Calculated properties

formula & case & theory & remark & charge transition level above the a-La2O3 VBM for +2 → +1, at the fixed geometry of the initial charge state [eV] & charge transition level above the a-La2O3 VBM for +1 → +2, at the fixed geometry of the initial charge state [eV] & mass-weighted displacement ΔQ between charge states +2 and +1 [amu^½ Å] \\
\hline
a-La2O3/a-SiO2 interface with a nearby oxygen vacancy & 1.8 Å into the amorphous La2O3 from interface 1, at a site bonded to 4 La & hybrid DFT (HSE06) & one site in one model; a metastable level; the glass itself may hold the carrier; the defect moves or rebonds away from this site; a nearby site is lower; a lower state of another sort isn't counted; not converged with the cell's size; a lower structure may be missing; this method missed its lab check; includes rebonding & 4.90 & 2.33 & 22.0 \\